Compound	Space group	Case	Functional	Remark	Result
cadmium zinc sulfide (Cd5ZnS6)	Pm	neutral vacant sulfur site (site 2 of 6), 24-atom supercell, elemental reference states	PBEsol	-	defect formation energy 2.6 eV
rubidium selenide (RbSe)	P31m	cesium substitutional on rubidium (site 1 of 2), substituted fraction x = 1/18	WC	doubtful: it includes the strain energy of another functional's geometry	substitution energy 0.0 eV